{"compound": "gas-phase ion-pair formation e⁻ + MoF5(NHtBu) → MoF5⁻ + NHtBu⁺ (rearranged) + e⁻", "method": "B2GP-PLYP-D3(BJ)//ωB97X-D3(BJ)", "remark": "not checked against measurements", "thermochemical threshold energy at 0 K [eV]": 4.15}
{"compound": "the Ti adatom on Si/Ti-terminated C49 TiSi2(130)", "system": "ideal cut, lowest-energy termination", "method": "DFT-PBEsol", "remark": "the same calculation in r2SCAN missed its lab check on pure metals' adatoms; its lowest form is Ti on Si's site plus Si adatom; a lower path may exist; may include the magnetism of the slab's underside; uses lower magnetic states in which it wasn't relaxed; this ideal face wouldn't be stable in equilibrium", "migration barrier (along [001]) [eV]": 1.38, "activation energy of diffusion, formation plus migration (along [001], stoichiometric crystal at 300 °C) [eV]": 2.92, "saddle-point energy relative to the unreconstructed defect (along [001]) [eV]": 0.95, "migration barrier (across [001]) [eV]": 2.02, "activation energy of diffusion, formation plus migration (across [001], stoichiometric crystal at 300 °C) [eV]": 3.56, "migration barrier counted from the lowest metastable state on its path (across [001]) [eV]": 1.59}
{"compound": "single-layer MoS₂ with an amorphous SiO₂ overlayer", "system": "Si atom (bonded to 4 O at 1.61 to 1.62 Å; 7.1 Å into the amorphous SiO2 from the interface) in a stack", "method": "r2SCAN ΔSCF on HSE06+D3(BJ) geometries", "remark": "atoms' shifts narrowly missed their lab check; one small model of the interface; the frozen core made Si's shifts 12% too large in test molecules", "core-level Si 2p binding-energy shift (relative to the mean line inside the amorphous SiO2) [eV]": -0.08}
{"compound": "amorphous SiO₂ with a surface OH density of 4.1 nm⁻²", "system": "N atom (in C2H6NSn; bonded to 2 C and Sn) of the adsorbed product of the step O-H* + (O)2Sn(NMe2)2* → (O)3Sn(NMe2)* + HNMe2 (earlier: Sn(NMe2)4 binds at O-H and loses NMe2 as HNMe2, then the grafted group loses NMe2 as HNMe2 to another O-H), coverage 0.69 per nm²", "method": "r2SCAN ΔSCF on r2SCAN+rVV10 geometries", "remark": "not checked against measurements; one small patch, and a learned potential made the glass; the surface is metastable, as it has a lower form; the product may have lower forms", "core-level N 1s binding-energy shift (relative to N bonded to 2 C and Sn in gaseous Sn(NMe2)4) [eV]": 0.97, "initial-state part of the N 1s shift (relative to N bonded to 2 C and Sn in gaseous Sn(NMe2)4) [eV]": 1.49, "final-state (screening) part of the N 1s shift (relative to N bonded to 2 C and Sn in gaseous Sn(NMe2)4) [eV]": -0.52}
{"compound": "the gas-phase dissociative electron attachment e⁻ + W(vinyl)F5 → WF5 + C2H3⁻", "method": "PBE0-D3(BJ)//ωB97X-D3(BJ)", "remark": "not checked against measurements", "thermochemical threshold energy at 0 K [eV]": 1.86}
{"compound": "low-density amorphous InGaZnO₄ (5.24 g/cm³)", "system": "O atom (neighbours Zn at 1.92 Å (which has 3 O), In at 2.12 Å (5 O), In at 2.22 Å (5 O), In at 2.33 Å (6 O); 2.38 Å from the defect) at an O vacancy holding two H (charge +1; as two H on metals; the missing O was bonded to 2 In and 2 Zn; nearest metals In at 2.0 Å, In at 2.2 Å, Zn at 2.2 Å, Zn at 2.3 Å and Ga at 3.4 Å)", "method": "LAK on r2SCAN geometries", "remark": "a learned potential made the glass; this form is never the stable one in HSE06", "isotropic ¹⁷O hyperfine coupling [MHz]": -40.9, "principal ¹⁷O hyperfine value (smallest in size) [MHz]": -18.8, "principal ¹⁷O hyperfine value (middle in size) [MHz]": -19.2, "principal ¹⁷O hyperfine value (largest in size) [MHz]": -84.8}
{"compound": "MgO", "space_group": "Fm-3m", "system": "Ag on Mg's site, in its lowest form at each charge", "method": "DFT-HSE06", "remark": "the supercell may bias an open shell's anisotropy; not checked against measurements", "slope of the formation energy with tensile biaxial strain in the (001) plane (charge +1, Fermi level at the valence band top) [meV/%]": -80, "slope of the formation energy with tensile strain under uniaxial stress along [110] (charge +1, Fermi level at the valence band top) [meV/%]": -38}
{"compound": "cubic AlSb", "space_group": "F4̄3m", "system": "phosphorus replacing antimony at the intrinsic stacking fault on the (111) plane, charge 0", "method": "r2SCAN (VASP)", "relaxation volume (far from the fault) [Å³]": -21.3}
{"compound": "gas-phase reaction As(OSiMe3)3 → As(OSiMe3)2 + OSiMe3", "method": "a collision-limit estimate on r2SCAN-D4//PBE0-D3(BJ)", "remark": "not checked against measurements", "log10 of an upper bound on the high-pressure rate constant in s⁻¹ (200 °C)": -20.9, "log10 of an upper bound on the high-pressure rate constant in s⁻¹ (300 °C)": -13.6, "log10 of an upper bound on the high-pressure rate constant in s⁻¹ (400 °C)": -8.4}
{"compound": "XeF₂/NiSi(010), clean surface, Pnma setting (b shortest)", "system": "coverage 0.89 per nm², reacted: split into Xe (on Ni) and 2 × F (on Si), 2 Xe-F bonds opened", "method": "r2SCAN+rVV10", "remark": "the thin slab distorts; the surface is metastable, as it has a lower form", "shortest bond from adsorbate Xe to surface Ni [Å]": 2.91, "shortest bond from adsorbate F to surface Si [Å]": 1.61}
{"compound": "gas-phase dissociation Ir(C4H6) → Ir + 1,3-C4H6", "system": "ligand: butadiene", "method": "r2SCAN-D4//ωB97X-D3(BJ)", "remark": "not checked against measurements; includes a large, rough spin-orbit shift", "bond dissociation energy at 0 K [eV]": 2.52}
{"compound": "reaction CuCl* + Zn* → ZnCl* + Cu* on Cu(111)", "method": "rev-vdW-DF2", "remark": "this method puts whole depositions too far uphill", "reaction energy (each species adsorbed separately) [eV]": -0.10}
{"compound": "Al(Me-amd)Cl₂(ads) → AlCl₂(ads) + Me-amd(ads) on Al₃Sc(111) (Al/Sc-terminated)", "system": "Me-amd: N,N'-dimethylacetamidinate", "method": "rev-vdW-DF2", "remark": "this method missed its lab check; a pose with a barely broken bond is lower", "activation barrier from the adsorbed reactant [eV]": 0.34}
{"compound": "gas-phase dissociative ionization e⁻ + PCl2(NHMe) → PCl2 + NHMe⁺ (rearranged) + 2 e⁻", "method": "B2GP-PLYP-D3(BJ)//ωB97X-D3(BJ)", "remark": "not checked against measurements", "thermochemical threshold energy at 0 K [eV]": 9.23}
{"compound": "atomic C adsorbed on Si-terminated MnP-type RhSi(011) (axes b < a < c)", "method": "r2SCAN+rVV10//rev-vdW-DF2", "remark": "the same calculation in rev-vdW-DF2 missed its lab check", "formation energy (against CH4(g) and H2(g)) [eV]": 3.09}
{"compound": "single Pd atom on suspended single-layer 1H-MoS₂ with one V_S in the top face", "method": "RPBE on r2SCAN+rVV10 geometries", "remark": "the same calculation in r2SCAN+rVV10 missed its lab check", "binding energy (at its deepest site, against the free atom, positive if bound) [eV]": 3.20, "energy relative to the free atom (at the transition state for passing through) [eV]": 3.02, "energy relative to an adatom on the pristine sheet (at its deepest site) [eV]": -1.68, "energy relative to an adatom on the pristine sheet (at the transition state for passing through) [eV]": 4.54}
{"compound": "a-In–Ga–Zn–O with cation ratio In:Ga:Zn = 4:1:1", "system": "O atom (bonded to 3 In at 2.04 to 2.17 Å), defect-free, quenched sample 3", "method": "HSE06 on r2SCAN geometries", "remark": "such values missed their lab check; a learned potential made the glass; the sign means little, as η is near 1", "quadrupole coupling C_Q of ¹⁷O [MHz]": -4.38}
{"compound": "Al + Se system (two neutral atoms in free space)", "system": "lowest electronic state found, relative to the separate atoms", "method": "scalar-relativistic LDA", "remark": "not checked against measurements", "interaction energy (0.2 Å apart) [eV]": 8410.3, "interaction energy (0.25 Å apart) [eV]": 5265.5, "interaction energy (0.3 Å apart) [eV]": 3435.2, "interaction energy (0.35 Å apart) [eV]": 2323.4, "interaction energy (0.4 Å apart) [eV]": 1633.3, "interaction energy (0.45 Å apart) [eV]": 1190.6}
{"compound": "isolated Fe atom on substrate-free 1T-PtSe₂ single layer with a cross-layer Se vacancy pair on nearest-neighbour top and bottom sites", "method": "HSE06+rVV10 on r2SCAN+rVV10 geometries", "remark": "not checked against measurements; leaving the opening costs more", "barrier to pass through the sheet from where it lands [eV]": 0.99}
{"compound": "gas-phase dissociative electron attachment e⁻ + Sb(vinyl)2 → Sb(vinyl) + C2H3⁻", "method": "ωB97M-V//ωB97X-D3(BJ)", "remark": "not checked against measurements", "thermochemical threshold energy at 0 K [eV]": 2.02}
{"compound": "reaction Ti(CH3CH(CH3)O)2(NH)* → Ti(CH3CH(CH3)O)2N* + H* on N/Ti-terminated TiN(100)", "method": "optB88-vdW//rev-vdW-DF2", "remark": "this method puts whole depositions too far uphill", "reaction energy (each species adsorbed separately) [eV]": 0.63}
{"compound": "bixbyite In2O3", "space_group": "Ia-3", "system": "Ni on In's site, S6-symmetric In site, charge +1, no free-carrier scattering, 1e20 defects/cm³", "method": "HSE06 (partly with r2SCAN force constants) + T-matrix and Boltzmann transport", "remark": "the same calculation in r2SCAN missed its lab check on dopants that give free carriers; the defect's scattering is probably a little low; the change in the bonds probably reaches beyond the atoms calculated", "lattice thermal conductivity at 300 K (free paths limited by boundaries to 20 nm) [W/(m K)]": 3.56, "lattice thermal conductivity at 300 K (free paths limited by boundaries to 100 nm) [W/(m K)]": 5.82, "lattice thermal conductivity at 300 K (free paths limited by boundaries to 1000 nm) [W/(m K)]": 9.64}
{"compound": "hcp Ru(0001) / 7 atomic planes of Ta-terminated rock-salt TaN(111) / fcc Cu(111) junction", "system": "listed from the bottom up, matched at 12:9:13 surface cells, strained by up to 1.4%, each crystal's close-packed rows turned from the last one's by 30° then 14°", "method": "LAK + Landauer transport", "remark": "the same calculation in r2SCAN missed its lab check on sharp joins of pure metals; an idealized interface; a lower structure may exist", "specific resistance [fΩ m²]": 1.62, "mean electron reflection probability (incident from the lower Ru) [%]": 75.6, "mean electron reflection probability (incident from the upper Cu) [%]": 61.9, "Landauer conductance per area [×10¹⁵ S/m²]": 0.4237}
{"compound": "clean Mo(110) surface versus an a-TiO₂ surface with 4.1 OH groups per nm²", "system": "initial uptake of MoCl5 after the inhibitor pyridine (100 Pa; a full layer wherever it stays), precursor at 10 Pa", "method": "transition-state theory on r2SCAN+rVV10 (no better than guessing on published processes)", "remark": "this method missed its lab check on sticking probabilities; first steps on ideal surfaces, not a film's selectivity; one patch of a glass that a learned potential made; the limits are for a further step that takes 1 s or no time; this approach missed its lab check on selectivity; uptake on Mo(110) may be too high", "lower limit of log10 of the uptake rate on Mo(110) over that on TiO2 (550 °C)": -4.3, "upper limit of log10 of the uptake rate on Mo(110) over that on TiO2 (550 °C)": 0.4}
{"compound": "wurtzite AlN with 25% Zn and 25% Sn on the cation sublattice", "system": "stress-free, one quasi-random Al24Zn12Sn12N48 cell", "method": "DFT-r2SCAN", "static permittivity perpendicular to c (at fixed strain)": 10.27, "static permittivity along c (at fixed strain)": 11.76}
{"compound": "rutile SnO₂", "system": "Pd(Sn) defect, charge 0, atom: O with 1 Pd at 2.02 Å and 2 Sn at 2.07 Å, 2.0 Å from the defect", "method": "PBEsol ΔSCF on r2SCAN geometries", "remark": "such values missed their lab check", "core-level O 1s binding-energy shift (relative to the perfect crystal) [eV]": -0.07}
{"compound": "gas-phase DI channel e⁻ + CF₃O → 2e⁻ + CF₃⁺ + O", "system": "parent molecule: trifluoromethoxy radical", "method": "B2GP-PLYP-D3(BJ)//ωB97X-D3(BJ)", "remark": "not checked against measurements", "thermochemical threshold energy at 0 K [eV]": 13.12}
{"compound": "gaseous SiMe2(NHSiMe3)", "system": "name: dimethyl(trimethylsilylamido)silicon", "method": "B2GP-PLYP-D3(BJ)//ωB97X-D3(BJ)", "remark": "not checked against measurements", "vertical ionization energy [eV]": 6.56, "adiabatic ionization energy [eV]": 5.38, "vertical electron affinity [eV]": 0.15, "adiabatic electron affinity [eV]": 0.93, "anion vertical detachment energy [eV]": 1.69}
{"compound": "centrosymmetric orthorhombic (Pbcn) HfO₂ with Te dopants on 12.5% of the metal sites", "system": "stress-free, one quasi-random Hf28Te4O64 cell", "method": "HSE06 on r2SCAN+rVV10 geometries", "remark": "not checked against measurements", "highest filled level relative to the polar Pca21 phase's (aligned at the anions) [eV]": -0.30, "lowest empty level relative to the polar Pca21 phase's (aligned at the anions) [eV]": -0.09}
{"compound": "bare Ru(0001)", "system": "Si atom (in C8H20N2Si; bonded to 2 N, and to 2 Ru of the surface) of reacted SiH2(NEt2)2 (split into C8H20N2Si (on Ru) and 2 × H (on Ru)), coverage 0.63 per nm²", "method": "r2SCAN on r2SCAN+rVV10 geometries", "remark": "other products may be lower", "Bader charge of Si (ground state) [e]": 2.07, "Bader charge of Si (with the core hole, counting its charge) [e]": 1.36, "adsorbate's gain of Bader electrons with the core hole (which overstates the charge transfer)": 1.44}
{"compound": "CBrI⁻ formation by electron attachment to gas-phase CBr₂I with loss of a neutral bromine atom", "method": "CCSD(T)//ωB97X-D3(BJ)", "remark": "not checked against measurements", "thermochemical threshold energy at 0 K [eV]": 0.23}
{"compound": "vacancy-compensated HfO₂:Al (space group Pca21, 12.5 at.% Al on a cation basis, 3.12% of O sites empty, dopants filling neighboring cation planes ⊥ c in turn)", "system": "stress-free, Hf28Al4O62 cell, lowest unconstrained path found for polarization reversal in 32 formula units", "method": "DFT (LDA)", "remark": "not checked against measurements", "switching barrier [meV per formula unit]": 42.8}